DFT results

Within MACE-MPA-0 (machine-learned potential), AuAg3Sn4 (C2/m) is found to have a cell volume per atom of 24.1 A^3/atom.